Computed values

Task: estimate the r²SCAN+rVV10 shifted to the HSE06 gap result for C$_{28}$H$_{16}$Br$_{4}$N$_{4}$ in P$\bar{1}$, triclinic.
Answer: photon energy hν at the 1 per micron onset of direct absorption 2.79 eV, calculated absorption onset energy minus bandgap 0.16 eV, photon energy hν at the 10 per micron onset of direct absorption 2.91 eV, direct contribution to the absorption coefficient at 589 nm 0.00 per μm and maximum theoretical PV efficiency for a 0.5-micrometer-thick absorber (direct absorption only) 6.8 %